{"compound": "interstitial O near the interface of amorphous HfO2 on monolayer MoS2", "system": "0.0 Å into the monolayer MoS2 from interface 2, bonded to 1 Hf + 1 S at charge 0, bonded to 1 Hf + 1 S at charge -2, Fermi level at the VBM of monolayer MoS2, against O2 molecules", "method": "HSE06+D3(BJ)", "remark": "one site in one model; includes a wider rearrangement of the stack; not converged with the cell's size; not checked against measurements", "defect formation energy E_f for q = 0 [eV]": -0.95, "defect formation energy E_f for q = -1 [eV]": 1.08, "defect formation energy E_f for q = -2 [eV]": 3.02}
{"compound": "polar dissociation of an isolated TaCl5(NH3) molecule to TaCl5⁻ and NH3⁺ by electron impact", "method": "CCSD(T)//ωB97X-D3(BJ)", "remark": "not checked against measurements", "thermodynamic threshold (T = 0 K) [eV]": 8.76}
{"compound": "amorphous InZnO_x (In/Zn = 1/2)", "system": "Zn atom (bonded to 4 O; 3.81 Å from the defect) at an O vacancy (charge +2; the missing O was bonded to 2 In and 2 Zn; nearest metals Zn at 2.3 Å, Zn at 2.3 Å, In at 2.7 Å, In at 3.0 Å and Zn at 3.0 Å)", "method": "DFT (r2SCAN)", "remark": "such values missed their lab check; a learned potential made the glass", "⁶⁷Zn C_Q [MHz]": 20.8, "η_Q": 0.55}
{"compound": "gas-phase dissociative electron attachment e⁻ + Ti(NH2)3(NMe2) → Ti(NH2)2(NMe2)⁻ + NH2", "method": "CCSD(T)//ωB97X-D3(BJ)", "remark": "not checked against measurements; a ground state's spin is unsure", "thermodynamic threshold (T = 0 K) [eV]": 3.91}